We ran DFT (r2SCAN) on Br at an interstitial site (Br$_\text{i}$) in tantalum nitride [P$\bar{6}$2m] (most stable configuration, Br on the site of a displaced N atom, 5 Ta and 4 N neighboring Br, host N left off lattice positions, relative to Br$_{2}$ gas) (remark: not checked against measurements; the small cell strains the interstitial, raising its energy) and found that its solution energy without ZPE correction is 9.09 eV and its solution energy E$_{sol}$ including zero-point energy is 9.13 eV.
When a Re-for-Ti substitution (Re$_\text{Ti}$) in titanium aluminum carbide Ti$_{2}$AlC [P6$_{3}$/mmc] is calculated with DFT (r2SCAN) (remark: not checked against measurements), the solution energy of Re relative to bulk Re and bulk Ti is 0.89 eV.
We ran RPBE on r2SCAN geometries on Ga at an interstitial site (Ga$_\text{i}$) in zirconium nitride [Fm$\bar{3}$m] (remark: not checked against measurements; it pushes an atom of N off its site) and found that its dissolution energy of Ga, referenced to bulk Ga is 7.91 eV.
When one N2 molecule in CaMgSi$_{2}$O$_{6}$ in the amorphous state (most stable site in a single supercell, center 1.94 Å from the nearest unperturbed host atom, shortest guest–host distance d(N–Mg) = 2.33 Å) is calculated with r2SCAN+rVV10 (remark: not checked against measurements; a learned potential made the glass; bonds of the glass change), the solution energy E$_{sol}$ (gas-phase reference, negative = bound) is 0.53 eV and the ZPE correction to E$_{sol}$ is 0.06 eV.